HISS gives a Si dangling bond (backed by three O) with added SH near the interface of SiO2 on Si0.75Ge0.25(001) strained to Si (3.6 Å into the amorphous SiO2 from interface 2) (remark: one site in one model; shallow levels aren't counted; a lower structure may be missing; its depth differs with its charge) a stable charge from the valence band maximum to the conduction band minimum of Si0.75Ge0.25 of 0.00 e.